RPBE gives Os3Pd/Os(0001), 300 °C, 100 Pa (remark: counted from water less hydrogen) a ΔE_O of -0.40 eV.
RPBE gives Pt-covered Ru(0001) held at 250 °C under 10000 Pa (remark: counted from water less hydrogen) a ΔE_O of 2.26 eV.
RPBE predicts that the (0001) surface of osmium strained by +1% and held at 400 °C under a pressure of 10000 Pa (remark: counted from water less hydrogen) has a ΔE_O of -0.11 eV.
Our DFT code (PBE) predicts that the Ru(0001)-supported Ir3Ru overlayer (applied strain −1.2%, 160 °C, 10000 Pa) (remark: counted from water less hydrogen) has a ΔE_O of 0.85 eV.
Our DFT code (PBE) predicts that Pt/Rh(111) at +0.5% strain, 250 °C, 10000 Pa (remark: counted from water less hydrogen) has a ΔE_O of 1.88 eV.
RPBE predicts that the (111) surface of copper strained by +1% and held at 300 °C under a pressure of 3000 Pa (remark: counted from water less hydrogen) has a ΔE_O of 0.99 eV.
VASP (RPBE) gives the Pt overlayer on Ir/Ru(0001) held at 10 Pa and 25 °C (remark: counted from water less hydrogen) a ΔE_O of 1.96 eV.
RPBE gives Pt/Co/Ru(0001) at −1% strain, 400 °C, 10000 Pa (remark: counted from water less hydrogen) a ΔE_O of 2.46 eV.
VASP (RPBE) gives Cu/Ru(0001) at −1% strain, 70 °C, 10 Pa (remark: counted from water less hydrogen) a ΔE_O of 0.81 eV.